Computed values

At the r2SCAN level, La2OsPd in Amm2, no. 38 shows a theoretical energy band gap of 0.00 eV.
At the PBE0 level, AlAsIn3Sb3 in Cm, no. 8 shows a theoretical energy band gap of 1.26 eV.